Simulation summary

CoPt2W (space group Cmcm, orthorhombic)
functional: MACE-MPA-0 (machine-learned potential)
ΔE_f: -0.21 eV/atom